DFT results

| Crystal | Symmetry | System | Method | Result |
|---|---|---|---|---|
| Ag₃AlCo₂ | P2/m | - | PET-OMat-S (machine-learned potential) | lowest ω_opt(Γ) (< 0 if imaginary) 46.28 cm-1 |
| BiIO₂Sr | Cmcm | (010)-plane biaxial strain: -0.5% | PBE0@PBE | theoretical VBM–CBM gap 4.55 eV |
| HfO₈TiZr₂ | Immm | (001)-plane biaxial strain: -0.8% | PBEsol | directional harmonic mean hole mass ⟨1/m_h*⟩⁻¹ 1.960 m0; ΔE vs. the undeformed cell 3.175 meV/atom; mean in-plane stress (negative in compression) -4.965 GPa |
| L12 Au₃Pd | - | uniaxial [001] strain of -1.5% | PBEsol | theoretical density 17.74 g/cm³; mean NN distance 2.837 Å; minimum first-shell distance around Pd 2.837 Å; largest Pd–ligand distance in the first coordination shell 2.868 Å; strain averaged over the two transverse directions 0.690 % |
| CoFe₂Ni | Pmma | (010)-plane biaxial strain: +3% | PBEsol | theoretical density 8.736 g/cm³; mean NN distance 2.451 Å; minimum first-shell distance around Fe 2.450 Å; lattice strain perpendicular to the (010) planes -4.284 % |
| wurtzite InP | P63mc | +6.75% shear strain between [11-20] and [1-100] | GFN1-xTB (tight binding) | lowest ω_opt(Γ) (< 0 if imaginary) 45.00 cm-1 |
| Cd₂SeTe | P4/mmm | under 1.5 GPa | r2SCAN | density of states N(E) averaged over approximately E_F ± 0.2 eV 0.270 states/eV per atom; average v_F 4.234 10⁵ m/s; VRH shear modulus G 29.47 GPa; Hill-averaged Young's modulus 77.17 GPa; elastic stiffness c11 102.1 GPa; elastic stiffness c12 57.17 GPa |
| SnHfSi2O8 | C2 | - | SevenNet-0 (machine-learned potential) | volume 21.3 Å3/atom |